Relaxed structures from a DFT study of the reaction Sn-O-H* + SiCl4 → Sn-O-SiCl3* + HCl (next cycle's ligand exchange; following O-H* + SnCl4 → O-SnCl3* + HCl and then O-SnCl3* + H2O → O-SnCl2(OH)* + HCl and then O-SnCl2(OH)* + H2O → O-SnCl(OH)2* + HCl and then O-SnCl(OH)2* + H2O → O-Sn(OH)3* + HCl; the grafted Sn is bonded to one O and one OH of the surface) on α-cristobalite SiO2(101) with 4.9 single silanols per nm²

They can include metastable forms, forms that only their symmetry keeps from distorting, and reference structures, such as a clean host or a free molecule. Many lattices were held, and may come from another functional. Learned potentials proposed many of the starting structures, and made any amorphous part.

A slab (3 Cl, 17 H, 67 O, 33 Si and 1 Sn atoms), relaxed in r2SCAN+rVV10 with the first 40 atoms held:
121
Lattice="12.8567 0 0 -2.0524 12.6918 0 0 0 27.5" pbc="T T F"
H 7.08 2.814 6
H 3.353 5.987 6
H -0.375 9.16 6
H 8.755 12.333 6
H 1.73 0.184 6.474
H 10.859 3.357 6.474
H 7.132 6.53 6.474
H 3.405 9.703 6.474
O 5.86 1.102 7.332
O 2.133 4.275 7.332
O 11.262 7.448 7.332
O 7.535 10.621 7.332
Si 6.589 2.542 7.355
Si 2.862 5.715 7.355
Si -0.866 8.888 7.355
Si 8.264 12.061 7.355
Si 2.254 0.294 7.843
O 9.266 0.518 7.774
Si 11.383 3.467 7.843
O 5.539 3.691 7.774
Si 7.656 6.64 7.843
O 1.812 6.864 7.774
Si 3.929 9.813 7.843
O 10.942 10.037 7.774
O 0 2.816 7.898
O 9.129 5.989 7.898
O 5.402 9.162 7.898
O 1.675 12.335 7.898
Si 5.232 0.017 8.345
O 2.383 1.84 8.29
Si 1.505 3.19 8.345
O 11.512 5.013 8.29
Si 10.634 6.363 8.345
O 7.785 8.186 8.29
Si 6.907 9.536 8.345
O 4.058 11.358 8.29
O 7.806 2.577 8.414
O 4.078 5.75 8.414
O 0.351 8.923 8.414
O 9.48 12.096 8.414
Si 1.648 8.065 8.849
Si 10.78 11.238 8.849
Si 9.107 1.72 8.85
O 10.409 2.675 8.866
Si 5.377 4.893 8.854
O 6.68 5.848 8.866
O 2.955 9.018 8.868
O -0.773 12.192 8.866
O 5.254 0.674 9.823
O 1.547 3.831 9.823
O 10.644 7.003 9.827
O 6.931 10.149 9.841
O 8.932 1.131 10.349
O 5.182 4.315 10.35
O 1.427 7.477 10.336
O 10.573 10.655 10.338
O 0.113 2.135 11.215
O 1.82 11.625 11.176
Si 4.589 0.382 11.261
Si 0.891 3.556 11.266
O 9.237 5.326 11.269
Si 10.011 6.75 11.289
O 5.52 8.46 11.293
Si 6.32 9.864 11.303
O -0.139 4.749 11.611
O 3.564 1.551 11.673
O 8.993 7.947 11.663
O 5.284 11.067 11.662
Si 9.457 1.347 11.867
Si 5.689 4.49 11.879
Si 1.951 7.641 11.856
Si -1.74 10.849 11.852
O 3.42 6.999 12.022
O -0.269 10.199 11.997
O 10.918 0.715 12.106
O 7.164 3.862 12.069
O -1.593 12.413 12.226
O 9.557 2.903 12.258
O 5.806 6.045 12.3
O 2.106 9.203 12.258
Si 1.265 10.585 12.301
O 5.781 0.397 12.375
Si 12.471 1.088 12.354
O 2.049 3.564 12.393
Si 8.694 4.27 12.376
O 11.198 6.76 12.385
Si 4.94 7.405 12.391
O 7.477 9.913 12.426
Si 5.074 12.277 12.692
O 8.401 0.551 12.823
Si 3.364 2.713 12.8
O 4.663 3.679 12.83
Si -0.359 5.876 12.756
O 0.927 6.859 12.833
Si 8.828 9.086 12.813
O 10.086 10.096 12.833
O 1.473 11.31 13.721
O -0.173 1.771 13.818
O 8.813 4.904 13.864
O 5.142 8.02 13.872
H 0.707 1.67 14.21
H 9.701 5.066 14.209
O -0.7 5.171 14.181
O 4.722 11.635 14.2
O 3.022 2.096 14.253
H -0.359 4.281 14.33
O 8.719 8.465 14.298
H 4.471 8.527 14.362
H 8.056 7.785 14.453
H 5.285 10.912 14.517
H 3.69 1.602 14.765
Sn 2.626 11.336 15.277
Cl -0.238 8.714 15.392
H 5.804 0.853 15.476
O 3.686 9.692 15.58
O 4.915 0.547 15.688
Cl -1.469 11.754 15.756
H 3.258 9.171 16.273
Si -0.205 10.382 16.566
O 1.286 10.948 16.682
Cl -0.868 9.891 18.415

A slab (3 Cl, 17 H, 67 O, 33 Si and 1 Sn atoms), relaxed in r2SCAN+rVV10 with the first 40 atoms held:
121
Lattice="12.8567 0 0 -2.0524 12.6918 0 0 0 27.5" pbc="T T F"
H 7.08 2.814 6
H 3.353 5.987 6
H -0.375 9.16 6
H 8.755 12.333 6
H 1.73 0.184 6.474
H 10.859 3.357 6.474
H 7.132 6.53 6.474
H 3.405 9.703 6.474
O 5.86 1.102 7.332
O 2.133 4.275 7.332
O 11.262 7.448 7.332
O 7.535 10.621 7.332
Si 6.589 2.542 7.355
Si 2.862 5.715 7.355
Si -0.866 8.888 7.355
Si 8.264 12.061 7.355
Si 2.254 0.294 7.843
O 9.266 0.518 7.774
Si 11.383 3.467 7.843
O 5.539 3.691 7.774
Si 7.656 6.64 7.843
O 1.812 6.864 7.774
Si 3.929 9.813 7.843
O 10.942 10.037 7.774
O 0 2.816 7.898
O 9.129 5.989 7.898
O 5.402 9.162 7.898
O 1.675 12.335 7.898
Si 5.232 0.017 8.345
O 2.383 1.84 8.29
Si 1.505 3.19 8.345
O 11.512 5.013 8.29
Si 10.634 6.363 8.345
O 7.785 8.186 8.29
Si 6.907 9.536 8.345
O 4.058 11.358 8.29
O 7.806 2.577 8.414
O 4.078 5.75 8.414
O 0.351 8.923 8.414
O 9.48 12.096 8.414
Si 1.648 8.064 8.85
Si 10.78 11.239 8.848
Si 9.108 1.72 8.85
O 10.409 2.675 8.867
Si 5.377 4.892 8.854
O 6.68 5.848 8.866
O 2.954 9.018 8.868
O -0.772 12.192 8.866
O 5.255 0.675 9.822
O 1.545 3.832 9.823
O 10.647 7.002 9.827
O 6.926 10.151 9.84
O 8.937 1.131 10.35
O 5.182 4.309 10.347
O 1.43 7.476 10.338
O 10.57 10.659 10.338
O 0.12 2.135 11.221
O 1.825 11.625 11.176
Si 4.592 0.384 11.261
Si 0.893 3.559 11.268
O 9.241 5.327 11.271
Si 10.015 6.751 11.29
O 5.519 8.463 11.295
Si 6.317 9.867 11.304
O -0.136 4.751 11.618
O 3.564 1.551 11.671
O 8.995 7.948 11.658
O 5.283 11.07 11.671
Si -1.737 10.848 11.849
Si 9.462 1.348 11.868
Si 5.694 4.485 11.876
Si 1.955 7.64 11.859
O 3.424 6.999 12.025
O -0.266 10.198 11.987
O 10.923 0.717 12.112
O 7.169 3.857 12.065
O -1.592 12.409 12.237
O 9.563 2.905 12.257
O 5.812 6.041 12.288
O 2.109 9.203 12.259
Si 1.268 10.585 12.299
O 5.784 0.406 12.372
Si 12.476 1.089 12.361
O 2.055 3.568 12.392
Si 8.697 4.269 12.376
O 11.201 6.765 12.387
Si 4.947 7.4 12.391
O 7.481 9.917 12.422
Si 5.075 12.284 12.698
O 8.405 0.555 12.824
Si 3.367 2.713 12.797
O 4.669 3.675 12.83
Si -0.356 5.881 12.763
O 0.93 6.864 12.838
Si 8.828 9.087 12.807
O 10.092 10.091 12.833
O 1.469 11.306 13.72
O -0.164 1.769 13.825
O 8.81 4.902 13.864
O 5.161 7.998 13.875
H 0.73 1.709 14.192
O 3.017 2.094 14.248
H 9.697 5.07 14.211
O -0.7 5.173 14.185
O 4.722 11.655 14.208
H -0.373 4.277 14.325
O 8.716 8.464 14.292
H 4.507 8.538 14.356
H 8.032 7.807 14.452
H 5.278 10.93 14.529
H 3.674 1.582 14.759
Cl -0.681 9.02 15.346
Sn 2.613 11.297 15.281
H 5.765 0.817 15.518
O 3.714 9.671 15.534
O 4.872 0.506 15.709
H 3.316 9.111 16.221
O 1.276 10.889 16.684
Si 0.365 9.614 16.979
Cl 1.569 8.04 17.535
Cl -0.909 10.004 18.495

A slab (3 Cl, 17 H, 67 O, 33 Si and 1 Sn atoms), relaxed in r2SCAN+rVV10 with the first 40 atoms held:
121
Lattice="12.8567 0 0 -2.0524 12.6918 0 0 0 27.5" pbc="T T F"
H 7.08 2.814 6
H 3.353 5.987 6
H -0.375 9.16 6
H 8.755 12.333 6
H 1.73 0.184 6.474
H 10.859 3.357 6.474
H 7.132 6.53 6.474
H 3.405 9.703 6.474
O 5.86 1.102 7.332
O 2.133 4.275 7.332
O 11.262 7.448 7.332
O 7.535 10.621 7.332
Si 6.589 2.542 7.355
Si 2.862 5.715 7.355
Si -0.866 8.888 7.355
Si 8.264 12.061 7.355
Si 2.254 0.294 7.843
O 9.266 0.518 7.774
Si 11.383 3.467 7.843
O 5.539 3.691 7.774
Si 7.656 6.64 7.843
O 1.812 6.864 7.774
Si 3.929 9.813 7.843
O 10.942 10.037 7.774
O 0 2.816 7.898
O 9.129 5.989 7.898
O 5.402 9.162 7.898
O 1.675 12.335 7.898
Si 5.232 0.017 8.345
O 2.383 1.84 8.29
Si 1.505 3.19 8.345
O 11.512 5.013 8.29
Si 10.634 6.363 8.345
O 7.785 8.186 8.29
Si 6.907 9.536 8.345
O 4.058 11.358 8.29
O 7.806 2.577 8.414
O 4.078 5.75 8.414
O 0.351 8.923 8.414
O 9.48 12.096 8.414
Si 1.647 8.064 8.847
Si 9.105 1.718 8.855
O 10.409 2.671 8.867
Si 5.379 4.896 8.856
O 6.683 5.848 8.864
O 2.954 9.016 8.869
Si 10.78 11.239 8.85
O -0.773 12.193 8.866
O 5.258 0.654 9.83
O 1.544 3.808 9.835
O 10.646 6.998 9.829
O 6.962 10.167 9.828
O 1.409 7.47 10.33
O 10.574 10.662 10.341
O 8.901 1.141 10.355
O 5.183 4.363 10.367
O 0.069 2.142 11.235
O 5.533 8.443 11.198
O 1.749 11.655 11.198
Si 4.572 0.385 11.264
Si 0.878 3.546 11.278
O 9.259 5.295 11.266
Si 10.011 6.733 11.287
Si 6.314 9.859 11.265
O 3.586 1.597 11.64
O -0.131 4.763 11.608
O 5.263 11.052 11.596
O 8.977 7.919 11.652
Si 1.925 7.656 11.849
Si 9.4 1.322 11.888
Si 5.666 4.548 11.905
Si 11.083 10.854 11.867
O 3.399 7.021 12.013
O 10.872 0.706 12.1
O 7.14 3.928 12.104
O -0.307 10.206 12.05
O 2.078 9.22 12.228
O 9.487 2.874 12.311
Si 4.913 7.47 12.344
Si 1.233 10.598 12.324
O -1.639 12.417 12.256
O 5.748 0.353 12.392
Si 12.418 1.092 12.367
O 2.021 3.538 12.422
Si 8.684 4.277 12.396
O 5.767 6.099 12.364
O 11.192 6.76 12.389
O 7.446 9.883 12.414
Si 5.033 12.211 12.684
O 8.356 0.492 12.829
Si 3.368 2.724 12.798
O 4.628 3.738 12.835
Si -0.361 5.881 12.758
O 0.914 6.88 12.843
Si 8.798 9.06 12.799
O 10.037 10.096 12.828
O 5.064 8.321 13.721
O -0.248 1.78 13.832
O 1.468 11.272 13.762
O 8.843 4.956 13.864
O 4.68 11.401 14.116
O 3.105 2.054 14.242
H 9.742 5.048 14.208
O -0.697 5.16 14.177
H 5.083 10.514 14.18
H 0.56 1.552 14.311
H -0.363 4.265 14.31
O 8.688 8.418 14.275
H 8.223 7.581 14.367
H 4.375 8.403 14.404
H 3.833 1.554 14.662
Sn 2.704 11.302 15.254
O 5.108 0.525 15.548
O 3.527 9.544 15.622
Cl -1.35 11.645 15.8
H 4.825 0.77 16.44
H 3.041 9.142 16.354
O 1.445 11.062 16.794
Si 0.072 11.726 17.253
Cl 2.419 1.008 17.718
Cl -0.623 10.782 18.904

A slab (3 Cl, 17 H, 67 O, 33 Si and 1 Sn atoms), relaxed in r2SCAN+rVV10 with the first 40 atoms held:
121
Lattice="12.8567 0 0 -2.0524 12.6918 0 0 0 27.5" pbc="T T F"
H 7.08 2.814 6
H 3.353 5.987 6
H -0.375 9.16 6
H 8.755 12.333 6
H 1.73 0.184 6.474
H 10.859 3.357 6.474
H 7.132 6.53 6.474
H 3.405 9.703 6.474
O 5.86 1.102 7.332
O 2.133 4.275 7.332
O 11.262 7.448 7.332
O 7.535 10.621 7.332
Si 6.589 2.542 7.355
Si 2.862 5.715 7.355
Si -0.866 8.888 7.355
Si 8.264 12.061 7.355
Si 2.254 0.294 7.843
O 9.266 0.518 7.774
Si 11.383 3.467 7.843
O 5.539 3.691 7.774
Si 7.656 6.64 7.843
O 1.812 6.864 7.774
Si 3.929 9.813 7.843
O 10.942 10.037 7.774
O 0 2.816 7.898
O 9.129 5.989 7.898
O 5.402 9.162 7.898
O 1.675 12.335 7.898
Si 5.232 0.017 8.345
O 2.383 1.84 8.29
Si 1.505 3.19 8.345
O 11.512 5.013 8.29
Si 10.634 6.363 8.345
O 7.785 8.186 8.29
Si 6.907 9.536 8.345
O 4.058 11.358 8.29
O 7.806 2.577 8.414
O 4.078 5.75 8.414
O 0.351 8.923 8.414
O 9.48 12.096 8.414
Si 1.649 8.065 8.849
Si 10.78 11.238 8.849
Si 9.107 1.72 8.85
O 10.408 2.675 8.867
Si 5.378 4.893 8.854
O 6.68 5.849 8.866
O 2.955 9.019 8.869
O -0.773 12.193 8.866
O 5.257 0.673 9.823
O 1.543 3.83 9.824
O 10.642 7.005 9.826
O 6.931 10.15 9.84
O 8.932 1.128 10.347
O 5.182 4.315 10.349
O 1.432 7.478 10.337
O 10.575 10.652 10.337
O 0.109 2.141 11.225
O 1.817 11.629 11.179
Si 4.589 0.385 11.261
Si 0.89 3.56 11.271
O 9.241 5.329 11.276
Si 10.011 6.755 11.29
O 5.522 8.463 11.294
Si 6.319 9.867 11.302
O -0.135 4.756 11.619
O 3.567 1.557 11.669
O 8.991 7.951 11.662
O 5.281 11.069 11.659
Si 9.457 1.345 11.865
Si 5.693 4.491 11.878
Si 1.956 7.646 11.858
Si -1.738 10.847 11.851
O 3.424 7.004 12.029
O -0.267 10.199 12.001
O 10.917 0.711 12.107
O 7.166 3.861 12.067
O -1.592 12.413 12.221
O 9.558 2.902 12.252
O 5.81 6.046 12.297
O 2.112 9.209 12.257
Si 1.266 10.588 12.305
O 5.78 0.398 12.377
Si 12.469 1.086 12.359
O 2.051 3.567 12.395
Si 8.696 4.268 12.378
O 11.202 6.773 12.382
Si 4.947 7.405 12.392
O 7.477 9.92 12.425
Si 5.073 12.277 12.692
O 8.399 0.552 12.822
Si 3.367 2.716 12.799
O 4.665 3.683 12.83
Si -0.358 5.889 12.758
O 0.932 6.867 12.835
Si 8.826 9.091 12.812
O 10.089 10.094 12.833
O 1.475 11.31 13.726
O -0.178 1.754 13.828
O 8.809 4.892 13.869
O 5.156 8.019 13.874
H 0.703 1.658 14.217
H 9.694 5.073 14.212
O -0.709 5.198 14.187
O 4.727 11.631 14.2
O 3.029 2.096 14.252
O 8.708 8.471 14.297
H -0.338 4.326 14.367
H 4.484 8.526 14.364
H 7.996 7.846 14.465
H 5.291 10.905 14.506
H 3.7 1.601 14.761
Sn 2.628 11.331 15.282
Cl -0.211 8.69 15.412
H 5.815 0.845 15.488
O 3.683 9.682 15.577
O 4.922 0.541 15.689
Cl -1.469 11.725 15.748
H 3.243 9.151 16.254
Si -0.198 10.368 16.572
O 1.29 10.945 16.689
Cl -0.869 9.887 18.42

A slab (3 Cl, 17 H, 67 O, 33 Si and 1 Sn atoms), relaxed in r2SCAN+rVV10 with the first 40 atoms held:
121
Lattice="12.8567 0 0 -2.0524 12.6918 0 0 0 27.5" pbc="T T F"
H 7.08 2.814 6
H 3.353 5.987 6
H -0.375 9.16 6
H 8.755 12.333 6
H 1.73 0.184 6.474
H 10.859 3.357 6.474
H 7.132 6.53 6.474
H 3.405 9.703 6.474
O 5.86 1.102 7.332
O 2.133 4.275 7.332
O 11.262 7.448 7.332
O 7.535 10.621 7.332
Si 6.589 2.542 7.355
Si 2.862 5.715 7.355
Si -0.866 8.888 7.355
Si 8.264 12.061 7.355
Si 2.254 0.294 7.843
O 9.266 0.518 7.774
Si 11.383 3.467 7.843
O 5.539 3.691 7.774
Si 7.656 6.64 7.843
O 1.812 6.864 7.774
Si 3.929 9.813 7.843
O 10.942 10.037 7.774
O 0 2.816 7.898
O 9.129 5.989 7.898
O 5.402 9.162 7.898
O 1.675 12.335 7.898
Si 5.232 0.017 8.345
O 2.383 1.84 8.29
Si 1.505 3.19 8.345
O 11.512 5.013 8.29
Si 10.634 6.363 8.345
O 7.785 8.186 8.29
Si 6.907 9.536 8.345
O 4.058 11.358 8.29
O 7.806 2.577 8.414
O 4.078 5.75 8.414
O 0.351 8.923 8.414
O 9.48 12.096 8.414
Si 1.648 8.064 8.85
Si 10.78 11.239 8.847
Si 9.108 1.72 8.851
O 10.408 2.676 8.867
Si 5.377 4.892 8.854
O 6.681 5.848 8.866
O 2.954 9.019 8.868
O -0.773 12.192 8.867
O 5.258 0.675 9.822
O 1.541 3.828 9.825
O 10.646 7.002 9.827
O 6.931 10.152 9.839
O 8.937 1.13 10.35
O 5.183 4.313 10.349
O 1.43 7.477 10.338
O 10.566 10.656 10.335
O 0.115 2.135 11.23
O 1.819 11.623 11.165
Si 4.592 0.379 11.259
Si 0.892 3.556 11.274
O 9.253 5.318 11.274
Si 10.017 6.747 11.291
O 5.531 8.451 11.282
Si 6.32 9.86 11.3
O -0.132 4.751 11.628
O 3.567 1.547 11.671
O 8.992 7.939 11.661
O 5.28 11.057 11.666
Si -1.739 10.843 11.845
Si 9.459 1.339 11.87
Si 5.695 4.485 11.878
Si 1.957 7.642 11.858
O 3.427 7.002 12.024
O -0.268 10.192 11.979
O 10.921 0.709 12.115
O 7.171 3.859 12.063
O -1.592 12.404 12.234
O 9.559 2.895 12.264
O 5.81 6.039 12.299
O 2.11 9.205 12.257
Si 1.264 10.584 12.29
O 5.781 0.391 12.373
Si 12.474 1.082 12.366
O 2.057 3.562 12.395
Si 8.7 4.264 12.379
O 11.206 6.77 12.386
Si 4.95 7.403 12.387
O 7.481 9.912 12.421
Si 5.072 12.269 12.696
O 8.401 0.542 12.822
Si 3.371 2.709 12.799
O 4.672 3.671 12.83
Si -0.353 5.886 12.767
O 0.935 6.867 12.84
Si 8.827 9.081 12.807
O 10.092 10.084 12.829
O 1.461 11.313 13.709
O -0.166 1.75 13.835
O 8.811 4.898 13.867
O 5.164 8.028 13.86
H 0.729 1.689 14.201
H 9.697 5.07 14.212
O -0.703 5.191 14.193
O 4.721 11.628 14.203
O 3.026 2.089 14.25
O 8.716 8.462 14.293
H -0.348 4.31 14.36
H 4.49 8.529 14.357
H 8.03 7.806 14.454
H 5.271 10.891 14.506
H 3.687 1.581 14.758
Cl -0.705 9.031 15.327
Sn 2.605 11.287 15.269
H 5.781 0.795 15.536
O 3.681 9.646 15.529
O 4.882 0.492 15.707
H 3.269 9.095 16.214
O 1.259 10.893 16.668
Si 0.331 9.631 16.964
Cl 1.51 8.048 17.549
Cl -0.956 10.052 18.462
